PBE0@PBE gives the (110) surface plane of ordered Ga0.5Al0.5N (P4/mmm) (t_film = 18.6 Å) a calculated electronic band gap of 2.7 eV.
MACE-MPA-0 (machine-learned potential) gives the (11-20) surface plane of ordered In0.5Ga0.5P0.5Sb0.5 (R3m) (t_film = 6.3 Å) an E_surf of 0.3 J/m².
PET-MAD-S 1.6 (machine-learned potential) gives La substituting for Ba in BaSrZrGeO6 (F-43m) (1 in 4) an energy of substitution of -1.1 eV.
DFT (PBEsol) predicts that Ru3Pt (Imm2) (remark: doubtful) has a mixing enthalpy (reference states: Ru and Pt, both in space group P63/mmc) of 39.22 meV/atom.